DFT results

crystal, space group, case, functional, remark, surface energy σ [J/m²]
ZrAu, P4/mmm, "(101) surface, 9.8 Å film", DFT-HSE06, doubtful: it includes the strain energy of another functional's geometry, 1.53